At the r²SCAN level, tetragonal YNbO₄ (uniaxial ε_[001] = +1.5%, ε⊥ = 0) shows a static dielectric constant of 18.0.
According to GGA-PBEsol, ordered LiCaBr₀.₅Cl₂.₅ (P1, no. 1) has a static dielectric constant of 8.7.
At the GGA-PBEsol level, pyrite-type GeN₂ (Pa3̄, no. 205) (under 20 GPa pressure) shows a static dielectric constant of 13.7.
At the r²SCAN level, Cs₂NaAlBr₆ (Fm3̄m, no. 225) shows a static dielectric constant of 7.5.